## Ge1 Ir6 Si1 Ta1 (P-6)
LDA results
DOS within ~0.2 eV of E_F: 0.668 states/eV per atom

## orthorhombic NiGe (Pnma), -1% biaxial strain in the (010) plane
LDA results
DOS within ~0.2 eV of E_F: 0.315 states/eV per atom

## AlGaP2 (P4/mmm)
PBEsol results
DOS within ~0.2 eV of E_F: 0.486 states/eV per atom
average v_F: 6.012 10⁵ m/s

## hcp gold, +1% biaxial strain in the (11-20) plane, other dimensions held
r2SCAN+D4 results
remark: doubtful
DOS within ~0.2 eV of E_F: 0.288 states/eV per atom

## C1 Mo1 N3 Ti3 (Amm2), -3% biaxial strain in the (001) plane
PBEsol results
DOS within ~0.2 eV of E_F: 0.306 states/eV per atom
strain energy: 43.24 meV/atom
half-trace of the in-plane stress tensor (compression negative): -25.28 GPa

## Nb1 Ru1 (R-3m)
PBEsol results
DOS within ~0.2 eV of E_F: 1.243 states/eV per atom
average v_F: 4.317 10⁵ m/s
energy relative to the CsCl-type phase: 223.4 meV/atom

## rock-salt boron monophosphide
WC results
DOS within ~0.2 eV of E_F: 0.375 states/eV per atom
average v_F: 10.94 10⁵ m/s
energy relative to wurtzite: 1003 meV/atom

## Zr2V2GeSi (P4mm)
PBE results
DOS within ~0.2 eV of E_F: 0.490 states/eV per atom

## C1 Hf5 N4 (I4/mmm), -1.5% uniaxial strain along [110]
PBE results
DOS within ~0.2 eV of E_F: 0.282 states/eV per atom
strain energy: 4.728 meV/atom
uniaxial stress σ (positive in tension): -8.967 GPa

## Au1 Sb1 Sn8 (C222)
PBEsol results
DOS within ~0.2 eV of E_F: 0.475 states/eV per atom

## K2Sn2CS (P3m1)
r2SCAN results
DOS within ~0.2 eV of E_F: 0.668 states/eV per atom

## Al1 La2 O6 Ru1 (P4/mmm)
PBE results
DOS within ~0.2 eV of E_F: 0.275 states/eV per atom
spin polarization ratio near the Fermi energy: 0.79 %

## As1 Mo1 P1 (Cm), +1.6% uniaxial strain along [100]
PBEsol results
DOS within ~0.2 eV of E_F: 0.298 states/eV per atom
strain energy: 4.006 meV/atom
uniaxial stress σ (positive in tension): 5.102 GPa

## Mg2Pb (Fm-3m)
revPBE+D3(BJ) results
remark: doubtful
DOS within ~0.2 eV of E_F: 0.078 states/eV per atom

## Nb2C (P-3m1)
r2SCAN results
DOS within ~0.2 eV of E_F: 0.346 states/eV per atom
average v_F: 3.203 10⁵ m/s

## Ga1 Mn1 Ni2 (I4/mmm)
PBEsol results
DOS within ~0.2 eV of E_F: 0.451 states/eV per atom
average v_F: 4.438 10⁵ m/s
spin polarization ratio near the Fermi energy: 7.19 %
largest on-site spin moment: 3.117 μ_B
lab value: Ga1 Mn1 Ni2 (L2_1, Fm-3m): ordered moment 3.86 μB (for Mn)

## ZrSnSe4, sheet
PW91 results
DOS within ~0.2 eV of E_F: 0.227 states/eV per atom

## inverse perovskite Sc3InN
PBEsol results
DOS within ~0.2 eV of E_F: 0.462 states/eV per atom

## Hf1 O4 V1 (P4/mmm)
PBEsol results
DOS within ~0.2 eV of E_F: 0.364 states/eV per atom
spin polarization ratio near the Fermi energy: 100 %
largest on-site spin moment: 1.078 μ_B

## MoAs (molybdenum monoarsenide) (I41md), on the lattice of NbAs
revPBE results
DOS within ~0.2 eV of E_F: 0.747 states/eV per atom
average v_F: 3.358 10⁵ m/s

## As1 Fe1 Mn1 (P-62m), +2% biaxial strain in the (0001) plane
PBEsol results
DOS within ~0.2 eV of E_F: 0.603 states/eV per atom
spin polarization ratio near the Fermi energy: -57.14 %
largest on-site spin moment: 2.941 μ_B
lab value: unstrained As1 Fe1 Mn1 (Cu2Sb type, P4/nmm): ordered moment 3.6 μB (for Mn, M(II) site, mainly Mn)

## In1 Li1 O1 (P4/mmm)
PBE results
remark: doubtful
DOS within ~0.2 eV of E_F: 0.160 states/eV per atom

## Ir1 Mo1 O5 (Amm2), -0.8% biaxial strain in the (001) plane
PBEsol results
remark: doubtful
DOS within ~0.2 eV of E_F: 0.253 states/eV per atom

## Pd3Mg (I4/mmm), on the lattice of Pd3Tl
LDA results
DOS within ~0.2 eV of E_F: 0.982 states/eV per atom